| Compound | Space group | Case | Method | Remark | Theoretical E_g [eV] | observed |
|---|---|---|---|---|---|---|
| SnPbSSe | P2₁/m | - | HSE03 | doubtful: the step to a band edge, which was taken from another method's bands, may not hold here | 0.0 | - |
| Mo₃TaS₄Se₄ | P3m1 | +2% (0001) biaxial strain, out-of-plane dimension fixed | LDA | - | 0.0 | - |
| HfGeO4 | P-4m2 | - | GW (G0W0@PBE) | - | 2.1 | - |
| cubic HfO2 | Fm-3m | - | LDA | doubtful | 3.7 | HfO2 (phase not stated): band gap 5.8 eV |
| wurtzite boron phosphide | - | (0001)-plane biaxial strain: +1% | HSE06@PBE | - | 1.9 | unstrained BP (zincblende, F-43m): band gap 2.1 eV (300 K) |
| GeBi₂S₂Te₂ | - | 2D slab, ΔL/L_0 = +3.2% along the in-plane direction orthogonal to a shortest lattice vector, other dimensions clamped | GGA-PBEsol | - | 0.7 | - |
| Ni₃PdGe₄ | Pm | (010)-plane biaxial strain: -1.6% | LDA | - | 0.0 | - |
| Cu2O | Pn-3m | - | HSEsol | - | 2.1 | band gap 2.2 eV (0 K) |